DFT-r2SCAN predicts that the V_O–C complex in IrO2 (P4_2/mnm) (C next to 3 Ir and 1 O) has a minimum C-Ir distance of 1.89 Å, a minimum C-O distance of 2.43 Å and a distance from C to the nearest ideal O lattice site (vacant) of 0.00 Å.